Q: What does r2SCAN give for a (101̄0)-oriented Ca₂Cu₃Ga surface (P6₃/mmc) (thickness t = 13.8 Å)?
A: The work function is 2.41 eV.

Q: What does PBEsol give for a (010) film of BaMgF4 (about 7 Å thick)?
A: The lattice constant a is 4.144 Å, the lattice constant b is 5.718 Å, the mean distance to the nearest neighbour is 2.074 Å and the height between the outermost atoms is 5.221 Å.

Task: estimate the HSE06+D3(BJ) result for a substitutional Y impurity at the Zr site (Y_{Zr}) in ZrTe₂ (P6₃mc) (25% Y-doped).
Answer: density of states within about 0.4 eV of the Fermi level 0.245 states/eV per atom

Task: estimate the r2SCAN result for Br substituting for S in Cu2ZnSnSSe3 (P1) (1 in 4) (remark: doubtful).
Answer: substitution energy 0.73 eV

Task: estimate the r²SCAN+D3(BJ) result for a substitutional Te impurity at the Br site (Te_{Br}) in Li₄CuNBr₂ (Immm) (1 in every 10 substituted).
Answer: net spin moment of the cell 1 μB and largest spin moment on one atom 0.117 μB

Task: estimate the PBEsol result for MgCu₂Se₂ (R3̄m).
Answer: shear modulus (Hill average) 30.71 GPa, Young's modulus (Hill average) 81.30 GPa, elastic constant C11 115.6 GPa, elastic constant C12 56.36 GPa and elastic constant C13 44.60 GPa

Task: estimate the HSE06 result for a substitutional B impurity at the C site (B_{C}) (4-fold site) in Ca₃C₃Cl₂ (Cmcm) (16.7% B-doped).
Answer: computed widest gap near the Fermi level 1.222 eV and computed gap between filled and empty levels 0.000 eV

Q: What does LDA give for a (112̄0)-oriented SrMgPd₂ surface (R3̄m) (thickness t = 4.5 Å) (remark: doubtful: it includes the strain energy of another functional's geometry)?
A: The surface energy is 1.05 J/m².